First-principles data

crystal; space group; system; functional; remark; total spin population on the Hf atoms [electrons]; total spin population on the Lu atoms [electrons]; total spin population on the O atoms [electrons]; total spin population on the S atoms [electrons]
monoclinic HfO2; P21/c; Lu–S complex (Lu_{Hf}–S_{O}), q = 0, S = 1/2, 3-fold coordinated O site with a mean Hf–O distance of 2.08 Å, approximate C1 symmetry; PBEsol on HSE06 geometries; this charge is never the stable one; 0.02; 0.02; 0.46; 0.50